Crystal, Space group, Theory, me* [m_0]
HfZrGe2O8, I-4, r2SCAN meta-GGA, 1.04
HgMg3Zn2S4Se2, Cm, DFT (PBE), 0.18